Simulation summary

At the r²SCAN level, Pd8AuGe2 (C2/m, no. 12) (+3% biaxial strain in the (001) plane) shows a lattice constant a of 14.59 Å, a lattice constant b of 4.119 Å, a lattice constant c of 6.284 Å, a density of 11.44 g/cm³, a mean distance to the nearest neighbour of 2.478 Å and a shortest distance from Ge to its first shell of neighbours of 2.400 Å. At the PET-OMat-S (machine-learned potential) level, LaPdSn2 (P4/nmm) shows a formation energy of -0.68 eV/atom. At the GGA-PBEsol level, CdNi2 (Pnma, no. 62) shows a formation energy of 0.10 eV/atom. At the PET-OMat-S (machine-learned potential) level, ScPd2Sb (Immm) shows a shear modulus (Hill average) of 22.91 GPa, a Young's modulus (Hill average) of 64.45 GPa, an energy relative to the Fm-3m structure of -13.10 meV/atom, a Poisson's ratio (Hill average) of 0.407, a longitudinal speed of sound in a polycrystal of 4.091 km/s and a transverse speed of sound in a polycrystal of 1.621 km/s. According to GFN1-xTB (tight binding), GeSi13 (Cm) (at 1.5 GPa) has a hole mass (harmonic mean over directions) of 0.286 m_e. According to SOGGA, Mn2CoPb (F-43m) has a formation energy of 0.44 eV/atom. At the PBEsol+D3 level, Cd7Se3Te4 (R3m) (remark: doubtful: the gap is so narrow that the bands may be inverted) shows a hole mass (harmonic mean over directions) of 0.153 m_e. According to HSE03, Fe2Mn (C2/m, no. 12) (+3% uniaxial strain along [010]) has a density of states within about 0.4 eV of the Fermi level of 0.459 states/eV per atom and a largest spin moment on one atom of 3.418 μB. According to HSE06, Ba2LaNbO6 (C2/m) (+4.5% shear strain between [010] and [100]) has a calculated smallest direct gap of 4.724 eV, an energy relative to the unstrained cell of 3.618 meV/atom and a shear stress of 1.805 GPa. According to HSE06, NbTa2Fe3 (P4/mmm, no. 123) (remark: doubtful: it includes the strain energy of another functional's geometry) has a formation energy of 0.16 eV/atom. At the PET-MAD-S 1.6 (machine-learned potential) level, Cs2KPb2Cl8 (P-1, no. 2) shows a shear modulus (Hill average) of 5.38 GPa, a Young's modulus (Hill average) of 13.45 GPa, a Poisson's ratio (Hill average) of 0.251, a longitudinal speed of sound in a polycrystal of 2.441 km/s, a transverse speed of sound in a polycrystal of 1.408 km/s and an elastic Debye temperature of 128.8 K. At the HSE06 level, Cs4Au2AsP (Amm2) shows a lattice constant a of 6.836 Å, a lattice constant b of 11.07 Å, a lattice constant c of 7.767 Å, a density of 5.828 g/cm³ and a mean distance to the nearest neighbour of 3.055 Å. According to EAM (force field), Pt2Cu4Al9 (P-3m1, no. 164) (remark: doubtful: it relaxed to a cell whose proportions differ from the given one's by over 8%) has a shear modulus (Hill average) of 7.80 GPa, a Young's modulus (Hill average) of 22.73 GPa, an elastic constant C11 of 100.3 GPa, an elastic constant C12 of 98.62 GPa, an elastic constant C13 of 62.55 GPa and an elastic constant C33 of 131.7 GPa. At the GGA-PBEsol level, VPt3 (Pm-3m, no. 221) (+3% biaxial strain in the (001) plane) (remark: doubtful) shows a mean Fermi velocity of 2.428 10⁵ m/s and an energy relative to the unstrained cell of 27.46 meV/atom. At the PET-MAD-S 1.6 (machine-learned potential) level, ordered Mg0.25Cd0.5Zn0.25Se (P-42m, no. 111) shows a lowest optical phonon at the zone centre (negative if imaginary) of 46.42 cm⁻¹. According to vdW-DF-cx, Sr2TeCl2 (R-3m, no. 166) (on the lattice of Sr2TeBr2) has a bulk modulus of 17 GPa. According to r2SCAN+SOC, La3NbO7 (Pnma, no. 62) (+1.2% biaxial strain in the (100) plane) (remark: doubtful) has an electron effective mass of 1.56 m_e. According to r2SCAN+D4, Al4CO4 (Cmc2_1, no. 36) (+1.5% uniaxial strain along [001]) has an energy relative to the unstrained cell of 1.278 meV/atom and a uniaxial stress, positive in tension of 2.514 GPa. According to SevenNet-l3i5 (machine-learned potential), Cr6GaP (Pm-3) has a shear modulus (Hill average) of 69.71 GPa, a Young's modulus (Hill average) of 192.5 GPa, an elastic constant C11 of 387.6 GPa, an elastic constant C12 of 209.9 GPa, an elastic constant C44 of 59.23 GPa and a Poisson's ratio (Hill average) of 0.381. At the HSE06 level, Cr4Al (I4/m, no. 87) shows a calculated band gap of 0.00 eV. At the r²SCAN level, TiNb2Cd (P4_2/mmc, no. 131) shows a formation energy of 0.10 eV/atom. According to CAM-B3LYP, C4Cl4S3 (P-1, no. 2) has a calculated band gap of 6.07 eV. At the GGA-PBEsol level, ordered Hf0.5Zr0.5GeO4 (P-42m, no. 111) (remark: doubtful: two programs disagree under PBEsol) shows a refractive index at 589 nm of 2.526. According to vdW-DF-cx, In4AlAsSb4 (R3m) has a volume of 33.0 Å³/atom.